Simulation summary

Ga2In2Te5Se (P1); r2SCAN; formation energy per atom -0.5 eV/atom
NiAuCu₂In₈ (I4/mmm); r2SCAN; cell volume per atom 21 Å³/atom
HfTiPd4 (P42/mmc); r2SCAN; formation energy per atom -0.7 eV/atom
In₄Ga₄Se₇Te (P3m1); LDA (remark: doubtful: it includes the strain energy of another functional's geometry); formation energy per atom -0.5 eV/atom